DFT results

[DD-PBE0] hydrogen interstitial (H_i) in a-In-Si-Zn-O with In:Si:Zn = 3:1:2 (remark: a learned potential made the glass; not checked against measurements; some of its traps are shallow in r2SCAN, and may ionise in a larger cell): standard deviation over sites of the energy as a hydroxyl beside two trapped electrons less that as a hydride (charge -1) = 0.37 eV